crystal  symmetry  system  theory  remark  A_iso(³¹P) [MHz]  ³¹P anisotropic hyperfine coupling constant b (A∥ = a + 2b) [MHz]
zinc-blende GaP  F-43m  vacancy of Ga next to a vacancy of P, charge -3, spin 1/2, about Cs symmetry, nucleus: P with 4 Ga at 2.35 to 2.39 Å, 2.39 Å from the atom with the most spin, mean of 2 alike  DD-PBE0 on HSE06 geometries  the isotropic part lacks core polarization  121  15.0